{"formula": "Al4Se3S", "sg": "P-6m2", "xc": "HSE06@PBE", "calculated min. direct gap [eV]": 2.949}
{"formula": "Ga4PN3", "sg": "P-43m", "case": "at 5 GPa", "xc": "GFN1-xTB (tight binding)", "remark": "without LO-TO splitting", "top zone-centre optical mode [1/cm]": 439}